- reaction Ru(dmpd)2* → Ru(CH3C(CH)CHC(CH2)CH3)(dmpd)* + H* on Ru(0001), dmpd: 2,4-dimethylpentadienyl: RPBE//rev-vdW-DF2 (remark: the reactant is unbound in this method, so this means little) transition-state energy relative to the adsorbed reactant 0.35 eV
- reaction Rh(acac)(cod)* → Rh(acac)* + cod* on Rh(111) precovered with 15.9 Zn per nm², 1.57 nm² cell, acac: acetylacetonate, cod: 1,5-cyclooctadiene: rev-vdW-DF2 (remark: this method missed its lab check on clean surfaces' barriers; only an estimate, as no saddle converged) transition-state energy relative to the adsorbed reactant 1.51 eV, TS energy vs. gas-phase reactant 0.68 eV
- reaction Ir(MeCp)(chd)* → Ir(chd)* + (MeCp)* on Ir(211) precovered with 5.5 H per nm², 1.82 nm² cell, chd: 1,3-cyclohexadiene: rev-vdW-DF2 (remark: this method missed its lab check on clean surfaces' barriers; an adsorbate's ring lies on the surface, and has nearly left its metal) transition-state energy relative to the adsorbed reactant 0.18 eV